DFT results

## amorphous InGaZnO4 (cooled at 270 K/ps), Zn atom (bonded to 5 O; 3.86 Å from the defect) at an O vacancy holding two H (charge +2; as one H on metal and a hydroxyl; the missing O was bonded to 2 In and 2 Ga; nearest metals Ga at 1.8 Å, In at 2.0 Å, Ga at 2.4 Å, In at 2.6 Å and In at 3.7 Å)
r2SCAN results
remark: not checked against measurements; a learned potential made the glass; without the cell's charged background, about 0.2 eV higher per unit of positive charge; with the core hole its sign may differ
initial-state Zn 1s binding-energy shift (relative to its element's mean in the defect-free film): 0.28 eV
initial-state Zn 1s binding-energy shift (relative to the same atom without the defect): 0.39 eV